Calculated properties

Q: What does r2SCAN ΔSCF on r2SCAN+rVV10 geometries give for a surface Hf atom (bonded to 3 O and 3 F, and to Cl of the adsorbate; 2.2 Å below the adsorbate-free surface's top heavy atom) beside intact adsorbed SiMe3Cl on fluorinated m-HfO₂(1̄11) at a coverage of 18.3 F atoms nm⁻² (adsorbate coverage of 0.76 per nm²) (remark: its lab check passed, but had no case like this; the surface is metastable, as it has a lower form; a bond of the surface opens; less sure for a transition metal in a compound)?
A: The Hf 4f7/2 CLS relative to the substrate component is 0.86 eV, the initial-state contribution to the Hf 4f7/2 core-level shift relative to the substrate peak is 0.71 eV and the final-state relaxation term in BE(Hf 4f7/2) − BE(substrate Hf 4f7/2) is 0.15 eV.